rhombohedral Mn2Co2Si(01-15) surface (space group R-3m) by r²SCAN -> WF 4.7 eV
La4FeCo2NiSi4 (space group P-42m) by r²SCAN -> density 6.17 g/cm3, energy relative to competing phases 30 meV atom⁻¹, E_coh 5.06 eV/atom, density of states at the Fermi energy 0.30 per eV per atom
LaMnGe (space group P4/nmm), (103) surface by r²SCAN (remark: perhaps lowered by a distortion) -> γ_surf 1.1 J m⁻²
triclinic Cu2PF (space group P-1) by r2SCAN+rVV10 -> density 5.60 g/cm3, energy relative to competing phases 89 meV atom⁻¹, E_coh 4.00 eV/atom, density of states at the Fermi energy 0.24 per eV per atom
orthorhombic Sn2(PO4)Cl (space group Cmcm) by r2SCAN+rVV10 -> G 18 GPa, Young's modulus 47 GPa
cubic Fe4Rh3Pd (space group Im-3m) by r²SCAN -> magnetization M 2.1 μB/atom
orthorhombic CuScSnS3 (space group Cmc2_1) by r2SCAN+rVV10 -> E_form -1.1 eV/atom
hexagonal Mo3Re2C4 (space group P6_3/mmc) by r²SCAN -> G 258.3 GPa, Young's modulus 633 GPa
MnUO4 (space group Imma) by r2SCAN+U -> density 7.59 g/cm3, energy relative to competing phases -19 meV atom⁻¹; vs experiment: density 7.54 g/cm³ (X-ray density)
beta-TaON (space group P21/c) by r2SCANh -> calculated band-gap energy 3.1 eV; vs experiment: band gap 2.5 eV (approximate value)
hexagonal Ba2CrRuO6 (space group P-6m2) by r²SCAN -> magnetization M 0.0 μB/atom
monoclinic CoFeTe2 (space group Pc) by r²SCAN -> maximum local magnetic moment 3.19 μ_B, net magnetization 0.00 T, energetic preference for ferromagnetism over the lowest-lying alternative ordering -133 meV per magnetic atom
tetragonal HgIn2SnAs4 (space group I-42m) by r2SCAN+rVV10 -> atomic volume 28 A^3/atom
pyrite-type MgTe2 (space group Pa-3) by diffusion Monte Carlo on cohesion (with LDA's fixed nodes) -> diffusion Monte Carlo cohesive energy 2.86 eV/atom
tetragonal Ni9Ge(100) surface (space group P4/m) by PBEsol -> WF 4.8 eV
monoclinic Al2S3 (space group Cc) by r²SCAN -> magnetization M 0.0 μB/atom